Computed values

As measured, ZrN (NaCl type, Fm-3m) has a density of 7.349 g/cm³ (X-ray density). As measured, ZrN (cubic, Fm-3m) has a cohesive energy of 7.51 eV per atom (atomization energy from thermochemical data at 298 K). At the DFT-r2SCAN level, ZrN (space group P63/mmc) shows a density of 7.23 g/cm³, a cohesive energy of 7.19 eV/atom and a states at Fermi level of 0.10 per eV per atom.